First-principles data

According to DFT-PBEsol, monoclinic InGaO$_{3}$(100) in C2/m (d$_{slab}$ = 6.3 Å) has a nearest-neighbor distance averaged over all atoms of 1.914 Å, a film thickness measured between the outermost atomic centers of 4.288 Å and a smallest interatomic separation of 1.852 Å.
At the PET-OMAD-S (machine-learned potential) level, θ-Al$_{2}$Cu(101) in I4/mcm (d$_{slab}$ = 7.6 Å) shows a surface energy of 1.2 J/m².
At the DFT-PBEsol level, fcc gold(001) (d$_{slab}$ = 8.2 Å) shows a work function Φ of 5.2 eV. In the lab, it shows a work function of 5.47 eV (fcc, single crystal, (001) face).
At the MACE-MPA-0 (machine-learned potential) level, a Cl$_{C}$ center (next to 5 Ta) in Ta$_{3}$NbC$_{4}$ in P$\bar{6}$m2 (1/16 substitution) shows a substitution energy of 2.3 eV.
According to DFT-r2SCAN, TiHfCN in R-3m has a density of electronic states g(E) within roughly 0.4 eV on either side of the Fermi level of 0.293 states/eV per atom.
According to r2SCAN+D3(BJ), monoclinic sodium hydroxide(010) (d$_{slab}$ = 11.8 Å) has an E$_{vac}$ − E$_{VBM}$ of 4.3 eV.
According to DFT (LDA), Cr2TaNbSe8 in Pm has a density of electronic states g(E) within roughly 0.4 eV on either side of the Fermi level of 0.473 states/eV per atom, a spin polarization near the Fermi level of 12.98 % and a maximum spin magnetic moment on a single atom of 2.312 Bohr magnetons.
At the DFT-PBEsol level, calcium metavanadate(110) in C2/m (d$_{slab}$ = 13.8 Å) shows an E$_{vac}$ − E$_{VBM}$ of 7.3 eV.